Calculated properties

MACE-MPA-0 (machine-learned potential) gives orthorhombic HfZr2N [No. 71] a volume of 18.2 Å³ per atom.